With r²SCAN, we obtain for interstitial H in amorphous In-Zn oxide (In:Zn = 1:1) (162-atom sample no. 3, Fermi level at the conduction band minimum, against ½H2) (remark: a learned potential made the glass; not checked against measurements; the trap may ionise in a larger cell; includes a lasting rearrangement of the glass) a formation energy at the most stable site (charge -1, as a hydroxyl beside two trapped electrons) of 1.05 eV. Calculations on an O vacancy in amorphous InGaZnO4 (cooled at 270 K/ps) (168-atom sample no. 7, Fermi level at the conduction band minimum, against ½O2) with r²SCAN (remark: a learned potential made the glass; not checked against measurements) yield a formation energy at the most stable site (charge 0) of 2.75 eV. Calculations on H interstitial in an amorphous Ga-Zn mixed oxide (Ga:Zn = 1:5 by moles of metal) (sample #6 (150 atoms), Fermi level at the CBM, relative to ½H₂) with HSE06 (relaxed in HSE06) (remark: a learned potential made the glass; not checked against measurements) yield a formation energy at the most stable site (charge -1, counting only the hydride at -1) of 0.66 eV. With HSE06 (relaxed in HSE06), we obtain for H interstitial in an amorphous In-Ga mixed oxide (In:Ga = 1:2 by moles of metal) (sample #6 (180 atoms), Fermi level at the CBM, relative to ½H₂) (remark: a learned potential made the glass; not checked against measurements) a formation energy at the most stable site (charge +1) of -0.71 eV, a formation energy at the most stable site (charge -1, counting only the hydride at -1) of 0.45 eV and a formation energy at the most stable site (charge -1, as a hydroxyl beside two trapped electrons) of -0.01 eV. With HISS, we obtain for V_O defect in amorphous In-Zn oxide, In/Zn = 5/1 (sample #7 (174 atoms), Fermi level at the CBM, relative to ½O₂) (remark: a learned potential made the glass; not checked against measurements) a formation energy at the most stable site (charge 0) of 2.89 eV. Calculations on amorphous indium gallium zinc oxide (In:Ga:Zn = 1:2:1 in atomic ratio) with interstitial hydrogen (averaged over samples, Fermi level at EC, chemical potential from ½H₂) with HISS (remark: a learned potential made the glass; not checked against measurements) yield a formation energy at the most stable site (charge +1) of -0.54 eV and a formation energy at the most stable site (charge -1, counting only the hydride at -1) of 0.02 eV. With HISS, we obtain for oxygen vacancy (V_O) in a-In₂O₃ (sample #4 (180 atoms), Fermi level at the CBM, relative to ½O₂) (remark: a learned potential made the glass; not checked against measurements; corrected for the glass's own relaxation) a formation energy at the most stable site (charge 0) of 2.80 eV. Calculations on V_O defect in amorphous In-Ga oxide, In/Ga = 1/5 (sample #1 (180 atoms), Fermi level at the CBM, relative to ½O₂) with DD-PBE0 (remark: a learned potential made the glass; not checked against measurements) yield a formation energy at the most stable site (charge +2) of 3.93 eV and a formation energy at the most stable site (charge 0) of 3.09 eV. Calculations on V_O defect in amorphous Ga-Zn oxide, Ga/Zn = 5/1 (sample #2 (174 atoms), Fermi level at the CBM, relative to ½O₂) with HSE06 (remark: a learned potential made the glass; not checked against measurements) yield a formation energy at the most stable site (charge +2) of 3.48 eV and a formation energy at the most stable site (charge 0) of 2.98 eV. Calculations on oxygen vacancy (V_O) in amorphous indium gallium zinc oxide with In:Ga:Zn = 4:2:3 (sample #3 (168 atoms), Fermi level at the CBM, relative to ½O₂) with r²SCAN (remark: a learned potential made the glass; not checked against measurements) yield a formation energy at the most stable site (charge 0) of 2.57 eV. With HSE06 (relaxed in HSE06), we obtain for oxygen vacancy (V_O) in amorphous indium gallium zinc oxide with In:Ga:Zn = 4:1:1 (sample #2 (174 atoms), Fermi level at the CBM, relative to ½O₂) (remark: a learned potential made the glass; not checked against measurements; corrected for the glass's own relaxation) a formation energy at the most stable site (charge +2) of 1.84 eV. With HSE06 (relaxed in HSE06), we obtain for an O vacancy in amorphous In-Ga-Zn oxide (In:Ga:Zn = 2:1:2) (161-atom sample no. 4, Fermi level at the conduction band minimum, against ½O2) (remark: a learned potential made the glass; not checked against measurements) a formation energy at the most stable site (charge 0) of 2.21 eV.